First-principles data

Rh_Pd in PdS₂ in Pbca (1 in 8) was studied in DFT (LDA), where its density of states within about 0.4 eV of the Fermi level equals 0.579 states/eV per atom.
GaInTe₂ in R3̄m was studied in DFT-PBE, where its density of states within about 0.4 eV of the Fermi level equals 0.409 states/eV per atom.